At the LDA level, N substituting for C (site 5 of 5) in Sn6C5Ge (space group P3m1) (1 in 15) (remark: doubtful: it includes the strain energy of another functional's geometry) shows a ΔE_sub of -0.97 eV.
According to PBEsol, a N_O center (next to 3 Mg and 1 Zn) in MgZn2O3 (space group P3m1) (1 in 12) has a ΔE_sub of 5.61 eV.
At the PBE level, a Zn_Ga center (site 1 of 4) in Ga4Al4As3Sb5 (space group P1) (1 in 8) shows a ΔE_sub of 0.29 eV.
According to optB88-vdW, an Y_Zr center in Sr2ZrTiO6 (space group I4/m) (1 in 4) (remark: doubtful: it includes the strain energy of another functional's geometry) has a ΔE_sub of 2.81 eV.